{"compound": "the gas-phase dissociative ionization e⁻ + ZnMe(OMe) → ZnMe⁺ + OCH3 + 2 e⁻", "method": "B2GP-PLYP-D3(BJ)//ωB97X-D3(BJ)", "remark": "not checked against measurements", "0 K thermochemical limit for the reaction [eV]": 10.97}
{"compound": "gas-phase electron-impact dissociative ionization e + RuH2Cl → RuHCl⁺ + H + 2e", "method": "B2GP-PLYP-D3(BJ)//ωB97X-D3(BJ)", "remark": "not checked against measurements; a species has a lower, rearranged form", "0 K thermochemical limit for the reaction [eV]": 10.93}
{"compound": "gas-phase dissociative ionization e⁻ + Ta(NtBu)(OH)3 → Ta(NtBu)(OH)2 + OH⁺ + 2 e⁻", "method": "PBE0-D3(BJ)//ωB97X-D3(BJ)", "remark": "not checked against measurements", "0 K thermochemical limit for the reaction [eV]": 18.28}
{"compound": "the gas-phase ion-pair formation e⁻ + GaMe(dmae) → Ga(dmae)⁺ + CH3⁻ + e⁻", "system": "dmae: 2-dimethylaminoethoxo", "method": "B2GP-PLYP-D3(BJ)//ωB97X-D3(BJ)", "remark": "not checked against measurements", "0 K thermochemical limit for the reaction [eV]": 8.55}
{"compound": "gas-phase dissociative electron attachment e⁻ + V(O)Me → VMe⁻ + O", "method": "r²SCAN-D4//ωB97X-D3(BJ)", "remark": "not checked against measurements", "0 K thermochemical limit for the reaction [eV]": 6.12}
{"compound": "dissociative electron attachment to gas-phase GaH(NH2)2 yielding H⁻ and Ga(NH2)2", "method": "CCSD(T)//ωB97X-D3(BJ)", "remark": "not checked against measurements", "0 K thermochemical limit for the reaction [eV]": 2.87}
{"compound": "gas-phase DEA reaction CFCl2Br + e⁻ → CCl2Br⁻ + F", "method": "B2GP-PLYP-D3(BJ)//ωB97X-D3(BJ)", "remark": "not checked against measurements", "0 K thermochemical limit for the reaction [eV]": 2.31}
{"compound": "gas-phase reaction e + Nb(NH2)3 → NH2⁺ + Nb(NH2)2 + 2e", "method": "B2GP-PLYP-D3(BJ)//ωB97X-D3(BJ)", "remark": "not checked against measurements", "0 K thermochemical limit for the reaction [eV]": 15.01}
{"compound": "gas-phase DEA reaction AuBr2 + e⁻ → AuBr⁻ + Br", "method": "CCSD(T)//ωB97X-D3(BJ)", "remark": "not checked against measurements", "0 K thermochemical limit for the reaction [eV]": -0.11}
{"compound": "gas-phase dissociative ionization e⁻ + Ti(SiH3)(OMe)3 → Ti(SiH3)(OMe)2⁺ (rearranged) + OCH3 + 2 e⁻", "method": "PBE0-D3(BJ)//ωB97X-D3(BJ)", "remark": "not checked against measurements; a ground state's spin is unsure", "0 K thermochemical limit for the reaction [eV]": 10.95}
{"compound": "the gas-phase dissociative ionization e⁻ + GaMe(NHtBu) → Ga(NHtBu) + CH3⁺ + 2 e⁻", "method": "r²SCAN-D4//ωB97X-D3(BJ)", "remark": "not checked against measurements", "0 K thermochemical limit for the reaction [eV]": 11.27}
{"compound": "gas-phase dissociative ionization e⁻ + Si(iPr)F3 → SiF3⁺ + iPr + 2 e⁻", "method": "PBE0-D3(BJ)//ωB97X-D3(BJ)", "remark": "not checked against measurements", "0 K thermochemical limit for the reaction [eV]": 13.05}
{"compound": "the gas-phase dissociative ionization e⁻ + MoO2Cl2(NMe3) → MoO2Cl(NMe3) + Cl⁺ + 2 e⁻", "method": "B2GP-PLYP-D3(BJ)//ωB97X-D3(BJ)", "remark": "not checked against measurements", "0 K thermochemical limit for the reaction [eV]": 16.41}
{"compound": "polar dissociation of an isolated CH2FCH2F molecule to CH2FCHF⁺ and H⁻ by electron impact", "system": "parent molecule: 1,2-difluoroethane", "method": "r²SCAN-D4//ωB97X-D3(BJ)", "remark": "not checked against measurements", "0 K thermochemical limit for the reaction [eV]": 11.83}
{"compound": "electron-induced loss of a singly charged hydrogen cation from gas-phase RuH4 leaving neutral RuH3 and 2 free electrons", "method": "CCSD(T)//ωB97X-D3(BJ)", "remark": "not checked against measurements", "0 K thermochemical limit for the reaction [eV]": 16.59}
{"compound": "electron-induced loss of a singly charged oxygen cation from gas-phase SbOCl leaving neutral SbCl and 2 free electrons", "method": "CCSD(T)//ωB97X-D3(BJ)", "remark": "not checked against measurements", "0 K thermochemical limit for the reaction [eV]": 18.05}